{"compound": "orthorhombic tridymite (O2Si)", "space_group": "C222_1, orthorhombic", "system": "(110) facet, 13.1 Å film", "method": "MACE-MPA-0 (machine-learned potential)", "surface energy γ [J m-2]": 1.7, "measured": "O2Si (amorphous): mean surface energy = 0.26 J/m² (296 K, total surface energy (enthalpy), heat of solution)"}
{"compound": "As2Cd4S(11-20) surface", "space_group": "P3m1, trigonal", "system": "11.1 Å film", "method": "r²SCAN", "remark": "doubtful: it includes the strain energy of another functional's geometry", "surface energy γ [J m-2]": 0.2}
{"compound": "CsCl-type AgMg(110) surface", "system": "9.3 Å film", "method": "EAM (force field)", "surface energy γ [J m-2]": 0.5}
{"compound": "Cu2IN2Sc(11-20) surface", "space_group": "P-6m2, hexagonal", "system": "8.1 Å film", "method": "PET-MAD-S 1.6 (machine-learned potential)", "surface energy γ [J m-2]": 0.6}
{"compound": "ZnO", "space_group": "F-43m", "system": "(110) surface, 6.4 Å film", "method": "MACE-MPA-0+D3(BJ) (machine-learned potential)", "surface energy γ [J m-2]": 1.2}
{"compound": "h-Al2Ti(010) surface", "system": "6.0 Å film", "method": "GGA-PBEsol", "surface energy γ [J m-2]": 1.8}
{"compound": "CGe(11-20) surface", "space_group": "R-3m, rhombohedral", "system": "16.3 Å film", "method": "GGA-PBEsol", "remark": "doubtful: it includes the strain energy of another functional's geometry", "surface energy γ [J m-2]": 1.5}
{"compound": "C2GeSn3(11-20) surface", "space_group": "P3m1, trigonal", "system": "5.7 Å film", "method": "GGA-PBEsol", "remark": "doubtful: it includes the strain energy of another functional's geometry", "surface energy γ [J m-2]": 0.5}
{"compound": "tetragonal WSi2", "space_group": "I4/mmm", "system": "(110) surface, 4.5 Å film", "method": "PET-MAD-S 1.6 (machine-learned potential)", "surface energy γ [J m-2]": 2.3}
{"compound": "orthorhombic O5V2(010) surface", "space_group": "Pmmn, orthorhombic", "system": "11.5 Å film", "method": "GGA-PBEsol", "surface energy γ [J m-2]": 0.7}
{"compound": "L12 Ni3Fe", "space_group": "Pm-3m", "system": "(111) surface, 6.1 Å film", "method": "GGA-PBEsol", "remark": "doubtful: it includes the strain energy of another functional's geometry", "surface energy γ [J m-2]": 2.4}